First-principles data

Crystal & Space group & Theory & Result \\
\hline
bismuth gallium rhodium sulfide (BiGaRh$_2$S$_6$) & P2$_1$/m & r2SCAN meta-GGA & shortest Ga–S bond length 2.26 Å; shortest Rh–S bond length 2.36 Å; shortest Bi–S bond length 2.63 Å \\
manganese cobalt rhodium arsenide (Mn$_3$CoRh$_2$As$_3$) & Amm2 & r2SCAN meta-GGA & shortest Co–As bond length 2.32 Å; shortest Rh–As bond length 2.45 Å; shortest Mn–As bond length 2.57 Å \\
CrMnRh$_2$ intermetallic & P4/mmm & r2SCAN meta-GGA & shortest Cr–Rh bond length 2.66 Å; shortest Mn–Rh bond length 2.66 Å \\
C$_8$H$_{20}$Cl$_5$Hg$_2$N & P$\bar{1}$ & r2SCAN+rVV10 & shortest H–C bond length 1.09 Å; shortest N–C bond length 1.51 Å; shortest Hg–Cl bond length 2.36 Å \\
barium tungsten nitride (BaWN$_3$) & P1 & r2SCAN meta-GGA & d$_{NN}$(N–N) 1.35 Å; shortest W–N bond length 1.76 Å; shortest Ba–N bond length 2.65 Å \\
calcium yttrium aluminum oxide (CaY$_2$AlO) & P4/mmm & r2SCAN meta-GGA & shortest Ca–O bond length 2.36 Å; shortest Y–O bond length 2.37 Å; shortest Y–Al bond length 3.35 Å \\
Sr$_6$Br$_7$Cl$_5$ & Amm2 & r2SCAN+rVV10 & shortest Sr–Cl bond length 2.83 Å; shortest Sr–Br bond length 2.97 Å \\
Bi$_5$Ba$_8$At & I$\bar{4}$ & r2SCAN+rVV10 & shortest Ba–Bi bond length 3.48 Å; shortest Ba–At bond length 3.70 Å \\
LaIn intermetallic & Cmcm & r2SCAN meta-GGA & d$_{NN}$(In–In) 3.06 Å; shortest La–In bond length 3.31 Å \\
ThKSb$_2$Se$_6$ & P2$_1$/c & r2SCAN+rVV10 & d$_{NN}$(Se–Se) 2.51 Å; shortest Sb–Se bond length 2.63 Å; shortest Th–Se bond length 2.97 Å; shortest K–Se bond length 3.25 Å \\
Mg$_3$Pt intermetallic & P6$_3$cm & r2SCAN meta-GGA & shortest Mg–Pt bond length 2.66 Å \\
FeCo intermetallic & C2/m & r2SCAN meta-GGA & shortest Fe–Co bond length 2.44 Å \\
LiCoPaO4 & Imma & r2SCAN+U & shortest Li–O bond length 1.93 Å; shortest Pa–O bond length 2.10 Å; shortest Co–O bond length 2.12 Å \\
cesium lithium protactinium selenide (Cs$_2$LiPaSe$_4$) & P2/m & r2SCAN+rVV10 & shortest Pa–Se bond length 2.69 Å; shortest Li–Se bond length 2.83 Å; shortest Cs–Se bond length 3.52 Å \\
Ba$_2$InGa$_2$ intermetallic & C2/c & r2SCAN meta-GGA & d$_{NN}$(Ga–Ga) 2.52 Å; shortest In–Ga bond length 2.94 Å; shortest Ba–Ga bond length 3.43 Å \\
potassium palladium fluoride (K$_6$PdF$_{12}$) & R$\bar{3}$ & r2SCAN meta-GGA & shortest Pd–F bond length 1.92 Å; d$_{NN}$(F–F) 2.35 Å; shortest K–F bond length 2.56 Å \\
Zr$_3$SbN & Cmcm & r2SCAN meta-GGA & shortest Zr–N bond length 2.27 Å; shortest Zr–Sb bond length 2.92 Å \\
Cu$_2$SiSe$_2$S & Cmc2$_1$ & r2SCAN meta-GGA & shortest Si–S bond length 2.21 Å; shortest Si–Se bond length 2.25 Å; shortest Cu–S bond length 2.27 Å \\
Rh$_6$MgSiSb$_3$ & P$\bar{6}$m2 & r2SCAN meta-GGA & shortest Rh–Si bond length 2.49 Å; shortest Rh–Sb bond length 2.57 Å; shortest Mg–Sb bond length 3.06 Å \\
nickel gallium telluride (Ni$_9$Ga$_2$Te) & P4/mmm & r2SCAN meta-GGA & shortest Ni–Ga bond length 2.48 Å; d$_{NN}$(Ni–Ni) 2.49 Å; shortest Ni–Te bond length 2.55 Å \\
C$_2$H$_8$NO$_6$P & P2$_1$/c & r2SCAN+rVV10 & shortest H–O bond length 1.01 Å; shortest H–N bond length 1.02 Å; shortest C–H bond length 1.09 Å; shortest C–O bond length 1.22 Å; shortest P–O bond length 1.50 Å \\
ScAu$_2$ intermetallic & I4/mmm & r2SCAN meta-GGA & d$_{NN}$(Au–Au) 2.86 Å; shortest Sc–Au bond length 2.88 Å \\
titanium gallium oxide (Ti$_3$GaO) & Cmcm & r2SCAN meta-GGA & shortest Ti–O bond length 2.10 Å; shortest Ti–Ga bond length 2.64 Å \\
SnSbS2Br & P21/m & r2SCAN+rVV10 & shortest Sb–S bond length 2.53 Å; shortest Sn–S bond length 2.62 Å; shortest Sb–Br bond length 2.93 Å \\